DFT results

* C1 La6 Sb2, (111)-oriented slab, about 12 Å thick (on the ordered crystal's own axes): GGA-PBEsol electron work function 2.90 eV
* Al1 Lu1 Pt1(001) slab (Pnma, no. 62), 11.5 Å film: r²SCAN electron work function 3.43 eV
* Co1 Rh4(110) slab (I4/m, no. 87), 4.2 Å film: HSE electron work function 4.34 eV
* Ba1 In1 Pt2(11-20) slab (R-3m, no. 166), 9.3 Å film: MVS electron work function 3.36 eV
* BaIrGe (P4/nmm), (100) surface, 4.2 Å film: HSE electron work function 2.57 eV
* Ag1 Mn2 Pd6(001) slab (C2/m, no. 12), 7.8 Å film: GGA-PBEsol (remark: not the ground state) electron work function 4.87 eV
* Ge2 Pt1 Ti6(10-10) slab (P-62m, no. 189), 12.4 Å film: r²SCAN electron work function 4.07 eV
* Co1 Sc5(100) slab (C2/m, no. 12), 15.2 Å film: r2SCAN+rVV10 electron work function 3.27 eV
* FePtNi, (100) film, about 8 Å thick (on the ordered crystal's own axes), with Pd for the outermost Fe: optB86b-vdW electron work function 5.42 eV
* Co7 Fe1(11-20) slab (P-6m2, no. 187), 3.7 Å film: HISS (remark: doubtful) electron work function 4.04 eV
* C1 Ga1 Hf2(11-20) slab (R-3m, no. 166), 8.1 Å film: r²SCAN electron work function 3.33 eV
* Cu5 Pt1 Sc6(010) slab (Cmmm, no. 65), 6.8 Å film: rMS-RPBEl electron work function 3.35 eV
* P1 Rh1 Ti1(10-10) slab (P-62m, no. 189), 21.5 Å film: GGA-PBEsol electron work function 3.79 eV
* Br6 Cs2 Na1 Ti1(110) slab (Fm-3m, no. 225), 7.7 Å film: DFT-LDA electron work function 4.01 eV
* Mo2 Nb2 Zr1(001) slab (Cmcm, no. 63), 4.7 Å film: HSE03 electron work function 4.33 eV
* Ag1 Au1 Hf1 Zr1(110) slab (P4mm, no. 99), 7.3 Å film: r2SCAN+SOC electron work function 4.27 eV